{"compound": "MoSi2 (molybdenum silicide)", "space_group": "I4/mmm", "system": "isolated 1.17 nm thick (001) slab, 9 atomic layers, both faces Si-terminated and cut 1.29 Å above the next Mo layer, with 9.7 Cl atoms/nm² adsorbed in an ordered layer on the top face", "method": "PBEsol on rescaled r²SCAN geometries", "remark": "not checked against measurements; the adsorbed atoms are so close that they probably repel and overlap", "surface binding energy per adsorbed Cl atom with respect to ½ Cl2 (negative if favourable, not ZPE-corrected) [eV]": -2.07}
{"compound": "Rh", "space_group": "Fm-3m", "system": "free-standing 0.66 nm thick (111) film, 3 atomic layers, with 8 Cl atoms/nm² adsorbed in an ordered layer on the top face", "method": "r²SCAN", "remark": "not checked against measurements; the adsorbed atoms are so close that they probably repel and overlap", "surface binding energy per adsorbed Cl atom with respect to ½ Cl2 (negative if favourable, not ZPE-corrected) [eV]": -1.37}
{"compound": "CoSi2 (cobalt silicide)", "space_group": "Fm-3m", "system": "isolated 0.61 nm thick (111) slab, 6 atomic layers, both faces Si-terminated and cut 0.77 Å above the next Co layer, with 8.2 Cl atoms/nm² adsorbed in an ordered layer on the top face", "method": "r²SCAN", "remark": "not checked against measurements", "surface binding energy per adsorbed Cl atom with respect to ½ Cl2 (negative if favourable, not ZPE-corrected) [eV]": -1.94}
{"compound": "Mo", "space_group": "Im-3m", "system": "isolated 1.12 nm thick (110) slab, 5 atomic layers, with 7.1 Cl atoms/nm² adsorbed in an ordered layer on the top face", "method": "PBEsol on rescaled r²SCAN geometries", "remark": "not checked against measurements; the adsorbed atoms are so close that they probably repel and overlap", "surface binding energy per adsorbed Cl atom with respect to ½ Cl2 (negative if favourable, not ZPE-corrected) [eV]": -2.78}
{"compound": "TaN (tantalum nitride)", "space_group": "P-6m2", "system": "isolated 0.72 nm thick (0001) slab, 5 atomic layers, both faces Ta-terminated, with 6.7 Cl atoms/nm² adsorbed in an ordered layer on the top face", "method": "RPBE on rescaled r²SCAN geometries", "remark": "not checked against measurements; the adsorbed atoms are so close that they probably repel and overlap", "surface binding energy per adsorbed Cl atom with respect to ½ Cl2 (negative if favourable, not ZPE-corrected) [eV]": -2.86}
{"compound": "NiSi (nickel silicide)", "space_group": "Pnma", "system": "isolated 0.84 nm thick (001) slab, 12 atomic layers, both faces Si-terminated and cut 0.59 Å above the next Ni layer, with 5.9 Cl atoms/nm² adsorbed in an ordered layer on the top face", "method": "PBEsol on rescaled r²SCAN geometries", "remark": "not checked against measurements", "surface binding energy per adsorbed Cl atom with respect to ½ Cl2 (negative if favourable, not ZPE-corrected) [eV]": -2.27}
{"compound": "Al", "space_group": "Fm-3m", "system": "isolated 1.15 nm thick (111) slab, 5 atomic layers, with 7.3 Cl atoms/nm² adsorbed in an ordered layer on the top face", "method": "RPBE on rescaled r²SCAN geometries", "remark": "not checked against measurements; the adsorbed atoms are so close that they probably repel and overlap", "surface binding energy per adsorbed Cl atom with respect to ½ Cl2 (negative if favourable, not ZPE-corrected) [eV]": -1.27}